{"compound": "Co5O4(AsO4)", "space_group": "F-43m", "method": "r2SCAN+U", "shear modulus [GPa]": 57, "Young's modulus [GPa]": 154}